{"formula": "Gd3Mg3Hg2Zn", "sg": "P-62m", "xc": "r²SCAN", "maximum ρλ over the transport axes [×10⁻¹⁶ Ω m²]": 46.4}
{"formula": "Fe3Pd4Pt", "sg": "Pmma", "xc": "r²SCAN", "maximum ρλ over the transport axes [×10⁻¹⁶ Ω m²]": 22.1, "current spin polarization [%]": 71}